DFT results

crystal  space group  system  method  result
PdPtSe2S2  -  sheet, +2.25% uniaxial strain along a shortest lattice vector, other dimensions held  GGA-PBE  IP 5.37 eV
PtNi3AuZn3  No. 115  -  LDA  calculated band gap 0.00 eV
Li2Pt7Pd7  No. 8  +1.6% (010) biaxial strain, out-of-plane dimension fixed  PET-OMat-S (machine-learned potential)  elastic strain energy 8.693 meV/atom; average of the two in-plane principal stresses (tension taken as positive) 5.587 GPa
Al2PAs  No. 156  -4.5% equibiaxial strain in (11-20)  PBE+D3  calculated lowest direct band-gap energy E_dir 1.343 eV